CoSi (P213), P migration by the interstitial mechanism, at rest P takes a site of Si and pushes that atom out, under 1 bar of P2, as if the solution stayed dilute and no compound formed by r2SCAN+rVV10 + harmonic transition-state theory on rescaled r2SCAN geometries and vibrations (remark: not checked against measurements; one hop wasn't confirmed by a DFT saddle, so a barrier may be higher; reaching this path from the most stable site may cost more) → log10 permeability in atoms/(m·s) at 100 °C -59.9, log10 permeability in atoms/(m·s) at 400 °C -25.5, log10 permeability in atoms/(m·s) at 800 °C -9.5
NiSi (Pnma), migration of the C interstitial, fastest direction: [100], at 1 bar CH4 and 1 bar H2, dilute limit, compound formation neglected by RPBE + harmonic transition-state theory on rescaled r2SCAN geometries and vibrations (remark: not checked against measurements; one hop wasn't confirmed by a DFT saddle, so a barrier may be higher; reaching this path from the most stable site may cost more) → log10 permeability in atoms/(m·s) at 100 °C -38.3, log10 permeability in atoms/(m·s) at 400 °C -8.9, log10 permeability in atoms/(m·s) at 800 °C 5.0